Simulation summary

We ran harmonic transition-state theory on rev-vdW-DF2 on conversion of the ring species cyclo[C(CHCH)CCCHCH]* to cyclo[C(CHC)CCCHCH]* with release of H* onto Ru(10-15) (remark: this method missed its lab check on barriers) and found that its log10(k_f/s⁻¹) at 200 °C is 8.7, its log10(k_f/s⁻¹) at 300 °C is 9.5, its log10(k_f/s⁻¹) at 400 °C is 10.1 and its log10 of the reverse rate constant in s⁻¹ at 300 °C, per site at unit coverages is 6.1.